Calculated properties

crystal	space group	case	functional	remark	result
wurtzite-phase Al0.67Sc0.33N in which 2.08% vacancies on the cation sublattice are compensated by 2.08% vacancies on the nitrogen sublattice	-	stress-free, one quasi-random Al31Sc16N47 cell	LDA	the same calculation in r2SCAN+rVV10 missed its lab check	kt² 31.0 %
reaction Mo((CH3)3CN)2(N(CH3)2)2(g) + 4 O3(g) → Mo(s) + 12 CO(g) + 15 H2(g) + 2 N2(g)	-	-	optB88-vdW//rev-vdW-DF2	this method missed its lab check, putting depositions too far uphill	ΔE_elec of reaction -9.53 eV; Δ_rG at 200 °C, p_i = 1 bar for every gas -28.92 eV; Δ_rG at 300 °C, p_i = 1 bar for every gas -32.21 eV; Δ_rG at 400 °C, p_i = 1 bar for every gas -35.52 eV
a-InGaZnO4 at a low density of 5.24 g/cm³	-	O atom (bonded to 2 In and 2 Zn; 3.62 Å from the defect) at an O vacancy (charge +2; the missing O was bonded to 1 In, 1 Ga and 1 Zn; nearest metals In at 2.3 Å, Zn at 2.4 Å, Ga at 2.8 Å, In at 3.1 Å and Ga at 3.4 Å)	r2SCAN	such values missed their lab check; a learned potential made the glass	C_Q(¹⁷O) 4.06 MHz; EFG asymmetry parameter η 0.48
indium gallium oxide (amorphous, 1 In per 1 Ga)	-	In atom (bonded to 6 O; 3.15 Å from the defect) at interstitial H (charge -1; as a hydroxyl; nearest metals Ga at 2.4 Å, In at 2.6 Å, Ga at 2.9 Å, Ga at 3.0 Å and Ga at 3.1 Å)	HSE06 on r2SCAN geometries	such values missed their lab check, which had only other elements; a learned potential made the glass; metals trap two of the electrons, and in HSE06 such forms are almost never as stable as charge +1; includes a lasting rearrangement of the glass; the sign means little, as η is near 1	C_Q (e²qQ/h) of ¹¹⁵In -129 MHz
the gas-phase ion-pair formation e⁻ + NiI2 → NiI⁺ + I⁻ + e⁻	-	-	PBE0-D3(BJ)//ωB97X-D3(BJ)	not checked against measurements; a ground state's spin is unsure	minimum energy thermochemically required for the reaction at 0 K 8.01 eV
amorphous SiO2 with one OH group to six Si (modelled as Si36O75H6)	-	one NH3 molecule, at one cell's bottleneck, in a ring of 11 Si and 11 O atoms, centred 2.04 Å from the nearest atom of the undisturbed glass, closest contact H to O 2.18 Å	transition-state theory on r2SCAN+rVV10	not checked against measurements; the glass is a bond-switching model; one of the path's saddles is unconfirmed, so the barrier may be too low; a lower path may be missing; uncertain by an order of magnitude or more; a real film may be far more permeable	log10 of that cell's dilute-gas permeability in mol/(m s Pa) at 200 °C -14.1; log10 of that cell's dilute-gas permeability in mol/(m s Pa) at 400 °C -14.1
Al2Ti	Cmmm, orthorhombic	Cl_i, with the a axis shorter than b	RPBE + defect scattering theory	not checked against measurements; a host atom left its site as it relaxed	average residual resistivity per at.% over crystal directions, dilute limit 36.5 μΩ cm per at.%
AlN(0001) surface terminated by NH2 on three quarters of the top Al and by NH3 on the remaining quarter	-	reaction N-H* + Hf(MeCp)2Me(OMe) → N-Hf(MeCp)2(OMe)* + CH4 (Hf(MeCp)2Me(OMe) = methoxo(methyl)bis(methylcyclopentadienyl)hafnium), 1.00 nm² cell, gas at 10 Pa	transition-state theory on r2SCAN+rVV10	this method missed its lab check on sticking probabilities; an approximate top, which may be no true saddle; the polar slab has an unscreened field; the saddle may be that of another motion	Arrhenius activation energy for reaction from the adsorbed state (250 °C) 2.06 eV; log10 of the frequency factor for reaction of the adsorbed molecule in s⁻¹ at 250 °C 11.4; lg(k/s⁻¹) for the reaction starting from the adsorbed state, 250 °C -8.5; base-10 logarithm of the reverse rate coefficient in s⁻¹ at 250 °C -2.3; log10 of the reaction probability at 250 °C -19.7